Task: estimate the r²SCAN result for InGa4PAs4 [R3m].
Answer: mean atomic volume 23.3 Å^3/atom

Q: What does MACE-MPA-0 (machine-learned potential) give for the (100) surface of ZrCoSi [P4/nmm] (9.3 Å film)?
A: The surface energy γ is 2.41 J/m².

Q: What does GGA-PBEsol give for a neutral missing antimony atom (V(Sb)) in CoSb2O6 [P-31m] (27-atom supercell, elemental reference states) (remark: not the ground state)?
A: The formation energy is 6.06 eV.

Task: estimate the LDA result for a (100)-oriented surface of U2Pt2In [P42/mnm] (thickness t = 7.4 Å).
Answer: work function 3.64 eV

Task: estimate the r²SCAN result for U2Ir2In [P4/mbm].
Answer: net spin moment 0.77 μB per atom

Task: estimate the PBEsol+DMFT result for RuCu3Ni5 [Imm2].
Answer: largest paramagnetic-state d-shell local moment at long times 0.603 μB, instantaneous d-shell moment (maximum over sites) 1.590 μB and quasiparticle mass enhancement 1.841

Task: estimate the r²SCAN+D4 result for tellurium replacing selenium (Te(Se)) in La3BiSe2 [P-3m1] (sublattice concentration 1/8).
Answer: substitution energy E_sub 0.87 eV

Q: What does vdW-DF-cx give for a (110)-oriented surface of WRu2Al [Fm-3m] (thickness t = 4.3 Å)?
A: The near-Fermi-level density of states (DOS, window half-width ≈ 0.2 eV) is 0.554 states/eV per atom.

Task: estimate the HSE06+D3 result for SnTeS4 [P2/m].
Answer: calculated E_gap 1.32 eV

Task: estimate the r²SCAN+rVV10 result for bromine replacing selenium (Br(Se)) (next to 3 As) in Sn2As2Se5 [P-3m1] (sublattice concentration 1/20).
Answer: calculated E_LUMO − E_HOMO 0.000 eV

Task: estimate the GGA-PBEsol result for Ag9Ga2Sn16 [I4mm] (intermediate pair).
Answer: near-Fermi-level density of states (DOS, window half-width ≈ 0.4 eV) 0.399 states/eV per atom

Task: estimate the HSE06@PBE result for a (010)-oriented surface of In2AlAs3 [Imm2] (thickness t = 18.9 Å).
Answer: electron affinity 3.93 eV

Q: What does GGA-PBEsol give for germanium replacing aluminum (Ge(Al)) (next to 2 Co, 2 Ni and 4 Pt) in CoPt3Ni2Al6 [C2/m] (sublattice concentration 1/12) (remark: not the ground state)?
A: The near-Fermi-level density of states (DOS, window half-width ≈ 0.4 eV) is 0.445 states/eV per atom, the spin polarisation of the electronic states near the Fermi level is -9.65 %, the total spin moment per cell is 1.551 μB and the largest local spin magnetic moment μ_spin is 0.717 μB.

Q: What does r²SCAN+D4 give for a nanosheet of In2S2Se [R-3m] (2-layer) (remark: doubtful: the cells may differ in a second way, such as a distortion that only some of them made, so their differences needn't come from the stated change)?
A: The cleavage energy is 0.17 J/m².

Task: estimate the rVV10 result for neutral antisite lanthanum on the platinum sublattice (La(Pt)) (site 1 of 3) in La2Pt4SnSi3 [P-4m2] (30-atom supercell, elemental reference states) (remark: doubtful: it includes the strain energy of another functional's geometry).
Answer: formation energy 3.41 eV

Q: What does r²SCAN give for NaNiSO4F [C2/c] (remark: not the ground state)?
A: The largest local spin magnetic moment μ_spin is 1.731 μB.

Q: What does PET-OMat-S (machine-learned potential) give for BaLaNiRuO6 [I-4]?
A: The mean atomic volume is 12.9 Å^3/atom.

Q: What does r²SCAN give for Y4NiPd3As4 [Pm]?
A: The mean atomic volume is 18.8 Å^3/atom.

Q: What does r²SCAN give for chlorine replacing sulfur (Cl(S)) (site 1 of 4) in YInGeS4 [P21] (sublattice concentration 1/16)?
A: The calculated largest spacing between adjacent energy levels near the Fermi level is 0.626 eV and the calculated E_LUMO − E_HOMO is 0.626 eV.

Task: estimate the GGA-PBEsol result for a (111)-oriented surface of Fe3Ge [Pm-3m] (thickness t = 6.2 Å).
Answer: net spin moment 1.65 μB per atom

Task: estimate the GGA-PBEsol result for Cl substituting for S in CdZn2STe2 [P3m1] (1 in 9).
Answer: calculated largest spacing between adjacent energy levels near the Fermi level 0.600 eV and calculated E_LUMO − E_HOMO 0.000 eV

Q: What does GGA-PBEsol give for GeCr2VSe2S4 [P1]?
A: The formation energy per atom is -0.57 eV/atom.

Task: estimate the MGGAC result for the (10-10) surface of NiZn2Al6 [P-62m] (6.0 Å film).
Answer: calculated E_gap 0.00 eV

Q: What does r²SCAN give for a neutral missing germanium atom (V(Ge)) (site 1 of 7) in ordered Sn0.5Ge0.5 [R3m] (simulation box of 42 atoms)?
A: The average outward relaxation of the first-neighbor shell around the defect is -0.429 Å and the largest atomic shift in the host crystal is 1.484 Å.

Q: What does HSE give for a (11-20)-oriented surface of MgAgCl3 [R-3] (thickness t = 13.0 Å)?
A: The electron affinity is 3.54 eV.

Task: estimate the MACE-MPA-0 (machine-learned potential) result for Cr9Co2Ir [Immm].
Answer: mean atomic volume 11.8 Å^3/atom

Task: estimate the DSH result for a neutral missing polonium atom (V(Po)) in Rb2ZnPo2 [Ibam] (simulation box of 30 atoms).
Answer: calculated largest spacing between adjacent energy levels near the Fermi level 1.968 eV and calculated E_LUMO − E_HOMO 1.968 eV

Q: What does r²SCAN+D3(BJ) give for a nanosheet of NbCoTe2 [Cmce] (2-layer)?
A: The calculated E_gap is 0.00 eV.

Task: estimate the HSE06+D3 result for Pb2TiRuO6 [Pm].
Answer: CBM effective mass 1.46 m_0

Task: estimate the HSE result for a (010)-oriented surface of Cs2Al2P2S [C2/m] (thickness t = 5.9 Å).
Answer: surface energy γ 0.45 J/m²

Q: What does HSE give for a (010)-oriented surface of HgZn2O3 [Fdd2] (thickness t = 5.1 Å)?
A: The electron affinity is 3.38 eV.

Q: What does LDA give for Mo2Ga2C [P63/mmc]?
A: The near-Fermi-level density of states (DOS, window half-width ≈ 0.4 eV) is 0.405 states/eV per atom.